compound  symmetry  system  functional  remark  result  observed
SrPdSn<sub>2</sub>Si  I4mm  -  HSE12s  -  lowest zone-center optical phonon frequency (negative if imaginary) 91.31 1/cm  -
ordered Sc<sub>0.5</sub>Al<sub>0.5</sub>N  P3m1  biaxial ε<sub>∥</sub> = -1%, (11-20) plane  PET-MAD-S 1.6 (machine-learned potential)  -  average volume per atom 12.3 Å^3/atom  -
ordered Mg<sub>0.5</sub>Zn<sub>0.5</sub>PbSe<sub>2</sub>  P-42m  -  PBEsol  -  ΔE<sub>f</sub> -0.54 eV atom⁻¹  -
TaAgGe2  P4/nmm  -  WC  -  mean density of states in a window of roughly ±0.2 eV centred on E<sub>F</sub> 0.328 states/eV per atom  -
ScAg<sub>5</sub>Si  P4/mmm  -  HISS  -  mean density of states in a window of roughly ±0.2 eV centred on E<sub>F</sub> 0.351 states/eV per atom  -
Y<sub>4</sub>C<sub>2</sub>SbAs  P-6m2  -  PBEsol  -  stiffness matrix element C33 183.9 GPa; stiffness matrix element C44 60.36 GPa; isotropic Poisson ratio (VRH) 0.283; polycrystalline longitudinal sound velocity 5.223 km/s; transverse acoustic velocity v<sub>T</sub> in polycrystalline form 2.875 km/s; Debye temperature from elastic wave velocities 348.2 K  -
MgPtCu2  P4/mmm  -  PET-OMat-S (machine-learned potential)  -  average volume per atom 14.0 Å^3/atom  -
Ti<sub>2</sub>V<sub>2</sub>Ir  I4/mmm  -  r2SCAN  -  average volume per atom 14.5 Å^3/atom  -
Ag3B  P6322  on the lattice of Pd3B  vdW-DF-cx  -  mean density of states in a window of roughly ±0.2 eV centred on E<sub>F</sub> 0.187 states/eV per atom  -
BaPb<sub>2</sub>SnTe<sub>4</sub>  P4/mmm  -  r2SCAN  -  electron effective mass m* 0.16 m_0  -
ordered Hf<sub>0.5</sub>Ti<sub>0.5</sub>Ru  Fm-3m  biaxially strained by +2.4% in the (001) plane, cell otherwise fixed  mBEEF  doubtful  mean Fermi velocity ⟨v<sub>F</sub>⟩ 5.002 10⁵ m/s  -
Ba2OsH6  Fm-3m  -  r2SCAN  -  ⟨ε<sub>∞</sub>⟩ 4.150; zero-frequency electronic refractive index (directional average) 2.037; linear birefringence (e-ray index minus o-ray index) 0.000  -
ordered K<sub>1.5</sub>Na<sub>0.5</sub>Mo<sub>0.5</sub>W<sub>0.5</sub>O<sub>4</sub>  P3m1  -  MACE-MPA-0 (machine-learned potential)  -  lowest zone-center optical phonon frequency (negative if imaginary) -30.06 1/cm  -
AlAsO<sub>4</sub>  I-4  -  HSE06  doubtful: it includes the strain energy of another functional's geometry  ΔE<sub>f</sub> -2.12 eV atom⁻¹  AlAsO4 (P3121): formation enthalpy = -1431.1 kJ/mol (298.15 K)
ordered ScAl<sub>0.25</sub>Ga<sub>0.75</sub>  Cm  under an applied pressure of 5 GPa  HSE06  -  calculated band gap 0.00 eV  -
K2SnSe3  P-1  -1% biaxial strain in the (001) plane  PBEsol  -  average volume per atom 32.4 Å^3/atom  -
ordered Mg<sub>0.5</sub>Zn<sub>0.5</sub>S<sub>0.25</sub>Se<sub>0.75</sub>  Pmm2  -  PBEsol  -  average volume per atom 23.3 Å^3/atom  -
B2 VFe  -  -  PET-OMat-S (machine-learned potential)  -  highest Γ-point phonon frequency of the simulation cell 296.2 1/cm  -
PbGe<sub>2</sub>Si<sub>3</sub>N<sub>8</sub>  R-3m  -  LDA  -  Debye temperature from elastic wave velocities 807.5 K  -
W2InGaO8  Imm2  at 3 GPa  r2SCAN  -  calculated band gap 0.00 eV  -
Pd<sub>4</sub>AgGaP  P4/mmm  in the unit cell of Pd<sub>4</sub>CuGaP  r2SCAN+D3(BJ)  -  mean density of states in a window of roughly ±0.2 eV centred on E<sub>F</sub> 0.441 states/eV per atom  -
LiAg<sub>4</sub>H<sub>5</sub>  I4/m  -  SevenNet-l3i5 (machine-learned potential)  -  average volume per atom 10.8 Å^3/atom  -
MgZn<sub>5</sub>S<sub>4</sub>Se<sub>2</sub>  P3m1  biaxial ε<sub>∥</sub> = -2%, (0001) plane  r2SCAN  -  ε(0) 8.2  -
SrAl4S7  C2/c  -  PBEsol  -  average volume per atom 23.9 Å^3/atom  -
ordered Cd<sub>0.25</sub>Zn<sub>0.75</sub>Te  R3m  -  PBEsol  -  average volume per atom 29.4 Å^3/atom  -
Cs<sub>2</sub>TeCl<sub>4</sub>I<sub>2</sub>  I4/mmm  under an applied pressure of 1.5 GPa  r2SCAN  -  average volume per atom 34.4 Å^3/atom  -
Ba<sub>2</sub>SnNbO<sub>6</sub>  Fm-3m  in the unit cell of Ba<sub>2</sub>SnBiO<sub>6</sub>  TPSS  -  mean density of states in a window of roughly ±0.2 eV centred on E<sub>F</sub> 0.185 states/eV per atom  -
SrPbF<sub>6</sub>  R-3  -  PBEsol+D3(BJ)  doubtful  directional harmonic mean hole mass ⟨1/m<sub>h</sub>*⟩⁻¹ 5.199 m_0  -
InGa3P2As2  Amm2  -  HSE06  -  lowest zone-center optical phonon frequency (negative if imaginary) 60.95 1/cm  -
ordered Cd<sub>0.75</sub>Zn<sub>0.25</sub>S<sub>0.75</sub>Te<sub>0.25</sub>  Pm  biaxial ε<sub>∥</sub> = +0.5%, (010) plane  PBEsol+SOC  -  calculated band gap 0.49 eV  -
Ni3Al2Sn  P-3m1  -  LDA  -  ΔE<sub>f</sub> -0.48 eV atom⁻¹  -
ordered RhAsSe<sub>0.25</sub>S<sub>0.75</sub>  R3  -  PET-OMAD-S+D3(BJ) (machine-learned potential)  -  transverse acoustic velocity v<sub>T</sub> in polycrystalline form 3.309 km/s; Debye temperature from elastic wave velocities 436.9 K  -